Calculated properties

We ran r2SCAN meta-GGA on the Pd-Au-Cu compound Pd2AuCu2 [Cmcm, no. 63] (remark: doubtful: the cell and its end members may not have kept one structure) and found that its ΔE_mix vs. I4/mmm Au3Cu2 and I4/mmm Pd3Cu2 is -51.77 meV atom⁻¹.